Computed values

HISS predicts that a Cs$_{2}$PoAt$_{6}$(111) slab in Fm-3m, No. 225 (d$_{slab}$ = 6.9 Å) has an electron affinity of 3.96 eV. DFT-r2SCAN predicts that an InAuZrTe$_{3}$(010) slab in P2$_{1}$/m, No. 11 (d$_{slab}$ = 8.1 Å) has an electron affinity of 4.36 eV. DFT-HSE06 gives the (11-20) surface of LaSF in P-6m2 (12.3 Å film) an electron affinity of 2.93 eV. DFT-HSE06 gives an ordered Hg$_{0.5}$Zn$_{0.5}$Se$_{0.5}$Te$_{0.5}$(100) slab in Pmn2$_{1}$, No. 31 (d$_{slab}$ = 4.3 Å) an electron affinity of 3.38 eV.